First-principles data

According to hybrid DFT (HSE06), In at a substitutional site (InC) in cubic diamond (C) (charge 0, spin 1/2, about C3v symmetry, nucleus: In with 12 C at 1.89 to 2.61 Å, part of the defect, 1.95 Å from the atom with the most spin) has a C_Q(¹¹⁵In) of 811 MHz, an EFG asymmetry parameter η of 0.00, a spin-up minus spin-down electron count in the atom's Voronoi cell of 0.077 electrons, a PAW-sphere s spin population of the atom of -0.007 electrons, an atomic p spin population ρ_p (PAW sphere) of 0.127 electrons and a d-orbital spin population in the atom's PAW sphere of 0.043 electrons.
According to PBEsol on HSE06 geometries, a Ga–Ga defect pair (GaIn–GaIn) in bixbyite In₂O₃ (space group Ia3̄) (charge +1, spin 1/2, on the In site with 6 O at a mean 2.18 Å and the In site with 6 O at a mean 2.19 Å, about C1 symmetry, nucleus: In with 6 O at 2.13 to 2.27 Å, 4.78 Å from the atom with the most spin) (remark: the sign means little, as η is near 1) has a C_Q(¹¹⁵In) of 95.4 MHz.
At the PBEsol on HSE06 geometries level, a S–In defect pair (SO–InHf) in m-HfO₂ (charge 0, spin 1/2, on the O site with 3 Hf at a mean 2.08 Å, about C1 symmetry, nucleus: In with 5 O at 2.07 to 2.38 Å and 1 S at 2.36 Å, part of the defect, 2.36 Å from the atom with the most spin) (remark: this charge is never the stable one) shows a C_Q(¹¹⁵In) of -247 MHz and a spin-up minus spin-down electron count in the atom's Voronoi cell of 0.012 electrons.
According to PBEsol on HSE06 geometries, a W–Mg defect pair (WIn–MgZn) in InGaZnO₄ (space group P2/m) (Ga and Zn ordered in rows, charge +1, spin 1, on the In site with 6 O at a mean 2.19 Å, about C1 symmetry, nucleus: In with 6 O at 2.14 to 2.24 Å, 3.34 Å from the atom with the most spin, mean of 2 alike) (remark: sensitive to the k-mesh) has a C_Q(¹¹⁵In) of 149 MHz and a spin-up minus spin-down electron count in the atom's Voronoi cell of 0.027 electrons.